optB88-vdW on rev-vdW-DF2 geometries gives an ordered monolayer of the phosphonic acid C8H19O3P (R-PO(OH)2 → RPO3* + H2, R = octyl) on pristine (111) facet of Cu (surface density 5.21 molecules per nm², 2 in each cell) (remark: not checked against measurements; includes a rearrangement of the surface) an energy change per molecule on reaction of the gas with the uncoated surface (negative if energy is released) of -1.51 eV.